LDA predicts that a Bi-on-Si substitution (Bi_{Si}) in δ-FeAl₃Si₂ (No. 60) (1-in-8 replacement) has a density of states within about 0.4 eV of the Fermi level of 0.241 states/eV per atom.
r2SCAN predicts that a Bi-on-Pb substitution (Bi_{Pb}) (next to 6 Te) in Pb₅STe₄ (No. 12) (1-in-15 replacement) has a substitution energy of 1.31 eV.